Calculated properties

[DFT (r2SCAN)] RbFeO6I [P312], neutral Ar interstitial, 27-atom cell: total spin magnetic moment of the cell = 6 μB, max. atomic spin moment ms = 1.720 μB
[rVV10] epsilon-indium monoselenide, Rh_In (site 2 of 2), site fraction 1/16 (remark: doubtful): total spin magnetic moment of the cell = 0.221 μB, max. atomic spin moment ms = 0.121 μB
[DFT (LDA)] Ag2CdSiS4 [Pmn21], Tl substituting for Cd, 1 in 4 (remark: doubtful: the moment doesn't fit the electron count, so bands are partly filled on this k-mesh): total spin magnetic moment of the cell = 0.812 μB, max. atomic spin moment ms = 0.104 μB
[DD-PBE0] CsKNa2Te2 [#99], neutral V_Na, 24-atom simulation cell (remark: doubtful): total spin magnetic moment of the cell = 1 μB
[HSE06+D3(BJ)] MoNb2S8V [#25], As_S (next to 1 Mo and 2 Nb), with 6.25% arsenic (remark: doubtful: the cells may be in different spin or electronic states, so their differences needn't come from the stated change): total spin magnetic moment of the cell = 5 μB
[HSE06+D3(BJ)] NPuTe [#129], neutral V_N, 24-atom simulation cell: total spin magnetic moment of the cell = 30.34 μB, max. atomic spin moment ms = 3.737 μB
[DFT (r2SCAN)] BeS2Zn [#33], Sb_Zn, site fraction 1/8: total spin magnetic moment of the cell = 1 μB, max. atomic spin moment ms = 0.332 μB
[HISS] AsGa6N3P2 [#21], Hg_Ga (site 2 of 2), with 8.33% mercury: total spin magnetic moment of the cell = 1 μB, max. atomic spin moment ms = 0.213 μB
[DFT (r2SCAN)] F6MgMnRb2 [#225], Ca_Mg, site fraction 1/4: total spin magnetic moment of the cell = 20 μB, max. atomic spin moment ms = 4.458 μB
[DFT (r2SCAN)] In3NP2 [#156], neutral V_N (site 2 of 2), 36-atom simulation cell: total spin magnetic moment of the cell = 1 μB, max. atomic spin moment ms = 0.086 μB
[DFT-PBEsol] GeN2OTi [#9], Ga_Ge, site fraction 1/6 (remark: doubtful: the moment doesn't fit the electron count, so bands are partly filled on this k-mesh): total spin magnetic moment of the cell = 0.778 μB, max. atomic spin moment ms = 0.099 μB
[MGGAC] Nb2O11SrV2 [#8], Hf_V (site 1 of 2), site fraction 1/4: total spin magnetic moment of the cell = 0.998 μB, max. atomic spin moment ms = 0.716 μB